Simulation summary

| Crystal | Symmetry | System | Theory | Remark | Result |
|---|---|---|---|---|---|
| ordered W₀.₇₅Mo₀.₂₅S₂ | Pmm2 | Sb dopant on a S site (Sb_S) (site 1 of 4), site fraction 1/16 | PBE+rVV10L | doubtful: the moment doesn't fit the electron count, so bands are partly filled on this k-mesh | total magnetic moment per cell 0.818 μ_B; maximum local spin moment 0.103 μ_B |
| O3-KCrS₂ | - | Na dopant on a K site (Na_K), site fraction 1/7 | vdW-DF-cx | - | total magnetic moment per cell 21 μ_B; maximum local spin moment 3.105 μ_B |
| Cs₂ReCl₆ | Fm3̄m | neutral missing Cs atom (v_Cs), 36-atom simulation cell | DFT (r2SCAN) | - | total magnetic moment per cell 11 μ_B; maximum local spin moment 2.282 μ_B |
| rhombohedral perovskite LaAlO₃ | - | Fe dopant on an Al site (Fe_Al), site fraction 1/8 | DFT (PBEsol) | - | total magnetic moment per cell 1 μ_B; maximum local spin moment 0.892 μ_B |
| ordered LiZnAs₀.₇₅P₀.₂₅ | P4̄3m | neutral Li antisite on the Zn site (Li_Zn), 24-atom simulation cell | DFT (PBEsol) | doubtful | total magnetic moment per cell 0.354 μ_B; maximum local spin moment 0.026 μ_B |
| HfTiO4 | Pmn21 | neutral Ti vacancy, 24-atom cell | vdW-DF2 | - | total magnetic moment per cell 2 μ_B; maximum local spin moment 0.932 μ_B |
| MgCuO₃ | R3̄ | neutral missing Mg atom (v_Mg), 40-atom simulation cell | SCAN | - | total magnetic moment per cell 6 μ_B; maximum local spin moment 0.865 μ_B |
| Sn4S5Se3 | R3m | neutral Sn vacancy (next to 3 S and 3 Se), 24-atom cell | revPBE+D3(BJ) | doubtful: the moment doesn't fit the electron count, so bands are partly filled on this k-mesh | total magnetic moment per cell 2.222 μ_B; maximum local spin moment 0.429 μ_B |
| Ga₆PAs₅ | P3m1 | neutral missing As atom (v_As) (site 3 of 5), 36-atom simulation cell | PBEsol+D3(BJ) | doubtful | total magnetic moment per cell 0.003 μ_B; maximum local spin moment 0.000 μ_B |
| α-Ge₃N₄ | - | neutral missing Ge atom (v_Ge) (site 1 of 2), 28-atom simulation cell | SCAN | - | total magnetic moment per cell 4 μ_B; maximum local spin moment 0.655 μ_B |
| Ga₂ScInO₆ | R3 | neutral missing Sc atom (v_Sc), 40-atom simulation cell | DFT (PBEsol) | - | total magnetic moment per cell 3 μ_B; maximum local spin moment 0.389 μ_B |
| M'-YTaO4 | P2/c | neutral Ta-on-Y antisite, 24-atom cell | DFT (PBE) | doubtful | total magnetic moment per cell 2 μ_B |